- substitutional I on one Si site 0.5 Å below the Si-terminated (112) surface of tetragonal WSi2, iodine relaxes away from the ideal site: BEEF-vdW on rescaled rev-vdW-DF2 geometries (remark: the same calculation in rev-vdW-DF2 missed its lab check on pure metals) substitutional formation energy E_f (μ_I from gaseous HI minus 1/2 H2, μ_Si from bulk solid Si) -0.55 eV, E_seg (vs. equivalent site 4.4 Å deep, negative when this site is preferred) -5.05 eV
- one aluminum atom incorporated on the silicon sublattice of TiSi at 5.0 Å below the Si/Ti-terminated (210) face, axes b < c < a: RPBE on rescaled rev-vdW-DF2 geometries (remark: the same calculation in rev-vdW-DF2 missed its lab check on pure metals) formation energy of substitutional Al on the Si site (referenced to the elemental solids) 0.89 eV
- Hf-doped ferromagnetic Co(0001) (one Co site substituted, 4.0 Å below the surface): BEEF-vdW on rescaled rev-vdW-DF2 geometries (remark: the same calculation in rev-vdW-DF2 missed its lab check on pure metals) Hf_Co defect formation energy (μ_Hf from solid Hf, μ_Co from ferromagnetic bulk Co) 0.07 eV
- single Ga-for-Al substitution in the terminating Al plane of RuAl(100): BEEF-vdW on rescaled rev-vdW-DF2 geometries (remark: the same calculation in rev-vdW-DF2 missed its lab check on pure metals) substitution energy E_sub with GaH3 gas minus 3/2 H2 as the Ga reservoir and solid Al as the Al reservoir -1.03 eV, E_seg (vs. equivalent site 5.8 Å deep, negative when this site is preferred) -0.44 eV